In occupying an Al site at the coincidence-site-lattice Σ5 (310)[001] symmetric tilt boundary in θ-CuAl$_2$, one impurity atom per 0.91 nm² | RPBE (remark: not checked against measurements) | E$_{seg}$,min (from a substitutional site in bulk CuAl$_2$, negative if bound): -0.33 eV
Si-H bond oxidation of an edge Si(OH)-H on an H-terminated ten-silicon cage cluster representing Si(100), by aqueous H$_2$O$_2$ with HF, 3 additional explicit water molecules, 1 M preassociated etchant, stepwise oxidation | ωB97M-V/SMD//B3LYP-D4 (remark: this method missed its lab check; the change with temperature is unreliable) | overall free-energy barrier ΔG‡ (80 °C, largest climb from the reactants or any earlier minimum): 117.5 kJ mol⁻¹ | log10(k$_{Eyring}$/s⁻¹) per bond at 80 °C with 1 mol/L pre-associated etchant: -4.5
amorphous Ga-Zn-O with Ga:Zn = 1:2, Zn atom (neighbours O at 1.90, 1.96 and 2.09 Å; nearest metal Ga at 2.57 Å; 1.41 Å from the defect) at an O vacancy (charge +1; the missing O was bonded to 2 Ga and 1 Zn; nearest metals Zn at 1.4 Å, Ga at 2.1 Å, Ga at 2.5 Å, Ga at 2.7 Å and Ga at 3.3 Å) | HSE06 on r2SCAN geometries (remark: not checked against measurements; a learned potential made the glass; the isotropic part lacks core polarization; this form is never the stable one in HSE06) | isotropic ⁶⁷Zn hyperfine coupling constant: 123 MHz | smallest-magnitude principal component of the zinc-67 hyperfine interaction: 109 MHz | ⁶⁷Zn hyperfine coupling A$_{yy}$ (intermediate-magnitude principal value): 119 MHz | principal value of A(⁶⁷Zn) with the largest magnitude: 139 MHz
α-cristobalite SiO$_2$(101) with single silanols (one OH per surface Si) at 4.9 per nm², reaction O-H* + VCp2 → O-V(C5H5)* + CpH (first ligand exchange), 1.63 nm² surface cell | transition-state theory on rev-vdW-DF2//r2SCAN+rVV10 (remark: r2SCAN+rVV10 missed its lab check on barriers; a second program differs on some of this step's energies; the products lie above the transition state) | log10(k/s⁻¹) from the adsorbed state at 100 °C: -0.5 | log10(k/s⁻¹) from the adsorbed state at 200 °C: 2.2 | log10(k/s⁻¹) from the adsorbed state at 300 °C: 4.1 | log10(k/s⁻¹) from the adsorbed state at 400 °C: 5.3
wurtzite beryllium monoxide [P6$_3$mc], V$_\text{O}$–H$_\text{i}$ center, charge +1, C3v symmetry, local vibrational mode: the 2nd highest of 2 | r²SCAN (remark: the H fills the vacancy; may lie within the host's longitudinal optical band) | fractional contribution of the defect's hydrogen atom to the kinetic energy of the mode: 0.65 | squared amplitude of the normalized mass-weighted eigenvector on a Be atom 1.78 Å from the defect H, largest of 3 such values: 0.04 | squared amplitude of the normalized mass-weighted eigenvector on a Be atom 1.78 Å from the defect H, 2nd largest of 3 such values: 0.04 | 3rd largest fractional contribution to the mode kinetic energy among the 3 Be neighbors 1.78 Å away from the H of the defect: 0.04 | polar angle θ of the displacement relative to c (defect H): 1 °
reaction Ru(CH2CHCH2)2(cod)* + O* → Ru(CH2CHCH2)(CH2CHCH)(cod)* + OH* on Ru(0001) precovered with 7.5 O per nm², 1.59 nm² cell, cod: 1,5-cyclooctadiene | rev-vdW-DF2 (remark: this method missed its lab check on clean surfaces' barriers; the clean surface's cell may differ in width) | difference in gas-referenced transition-state energy between the covered and clean surfaces (covered − clean): 0.85 eV
tetragonal Nb$_4$N$_3$ [I4/mmm], silicon diffusion via vacancies, Nb-site substitutional–vacancy pair, vacancy also on the Nb site | RPBE on r2SCAN geometries (remark: the same calculation in r2SCAN missed its lab check) | activation energy of diffusion at a fixed vacancy concentration: 3.03 eV
bixbyite yttrium sesquioxide, Fe$_\text{Y}$, charge -2, spin 3/2, on the Y site with 6 O at a mean 2.28 Å, about C1 symmetry, nucleus: Fe with 3 O at 1.96 to 2.14 Å, part of the defect and with the most spin | r2SCAN on HSE06 geometries | spin-up minus spin-down electron count in the atom's Voronoi cell: 3.135 electrons
melt-quenched amorphous InGaZnO$_4$ (quench rate 270 K/ps), O atom (bonded to 3 Ga; 2.89 Å from the defect) at an O vacancy with one H 3.6 Å away (charge -1; as H on metal; the missing O was bonded to 2 In and 1 Ga; the metals nearest to the vacant site are Zn at 1.5 Å, In at 1.9 Å, Zn at 2.1 Å, Zn at 2.6 Å and Ga at 3.0 Å) | LAK on r2SCAN geometries (remark: such values missed their lab check; a learned potential made the glass; metals trap two of the electrons, and in HSE06 such forms are almost never as stable as charge +1; includes a lasting rearrangement of the glass; the sign means little, as η is near 1) | ¹⁷O quadrupole coupling constant (C_Q): -3.80 MHz
shorted FeCAP made of (001)-oriented Pca21 Hf$_{0.5}$Zr$_{0.5}$O$_2$ and (111)-oriented, titanium-terminated TiN electrodes, 8 cation planes thick, ordered alloy, rock-salt TiN strained to fit the film, abrupt single-domain model, polarization counted from cubic fluorite, with Nb in place of the metal of the electrode's first plane at its top interface | r2SCAN+rVV10 (remark: not checked against measurements) | average electron barrier of the two contacts, poled up minus poled down: 0.72 eV | energy difference between polarization states (up minus down): -0.42 J m⁻² | top-electrode voltage needed to cancel the built-in energy bias between the two polarities, to first order: 0.38 V
amorphous In-Zn oxide (In:Zn = 1:1), In atom (bonded to 5 O; 3.19 Å from the defect) at interstitial H (charge -1; as a hydroxyl; nearest metals In at 2.2 Å, Zn at 2.3 Å, Zn at 2.3 Å, Zn at 2.5 Å and Zn at 2.8 Å) | LAK on r2SCAN geometries (remark: such values missed their lab check, which had only other elements; a learned potential made the glass; it may ionize in a larger cell; metals trap two of the electrons, and in HSE06 such forms are almost never as stable as charge +1) | ¹¹⁵In NMR quadrupolar coupling parameter C_Q: -192 MHz
V single atom on a free-standing 1H-MoSe$_2$ monolayer with a single O-for-Se substitution in the top Se layer, landing site for approach from below | r2SCAN+rVV10 (remark: this method missed its lab check) | height above the mid-plane of the sheet: -2.97 Å
reactant complex of the gas-phase abstraction Rh(EtCp)(chd) + OH → Rh(cyclo[C(CHCH3)CHCHCHCH])(chd) + H2O, doublet; chd: 1,3-cyclohexadiene | ωB97X-D3(BJ) | length of the C–H bond that is cleaved in the reaction: 1.10 Å | Mayer bond order (MBO) of the C–H bond cleaved during the reaction: 0.94 | O-H internuclear distance for the bond formed in going from reactants to products: 3.28 Å | Mayer bond index of the O-H bond that the reaction creates: 0.00
Cu$_2$O(111) (clean surface), Ga atom (in C4H10Ga; bonded to 2 C, and to 2 O of the surface) of reacted GaEt3 (split into C4H10Ga (on O) and C2H5CuO (with CuO from the slab, with no bond to the surface)), adsorption density 0.81 nm⁻² | r2SCAN ΔSCF on r2SCAN+rVV10 geometries (remark: its lab check passed, but had no case like this; another termination may be more stable; the surface is metastable, as it has a lower form; includes a rearrangement of the slab; its calibration, in a metal, may not carry over; other products may be lower) | E$_B$(Ga 2p3/2) (adsorbate-free surface E$_{vac}$ = 0, calibrated to one experimental line): 1121.90 eV
gaseous HfCpH3, name: (cyclopentadienyl)trihydridohafnium | binary-encounter-Bethe (BEB) theory on G0W0 levels//ωB97X-D3(BJ) (remark: not checked against measurements) | Maxwellian-averaged ionization rate coefficient at an electron temperature of 2 eV: 6.5e-16 m³/s | Maxwellian-averaged ionization rate coefficient at an electron temperature of 3 eV: 4.9e-15 m³/s | Maxwellian-averaged ionization rate coefficient at an electron temperature of 5 eV: 2.9e-14 m³/s | Maxwellian-averaged ionization rate coefficient at an electron temperature of 10 eV: 1.4e-13 m³/s
an extra Ge atom in amorphous W50Si20N30, relaxed from the largest voids, mean over sites | r²SCAN (remark: not checked against measurements; a learned potential made the glass; the glass settled further at some sites) | solution energy referenced to bulk Ge: 0.65 eV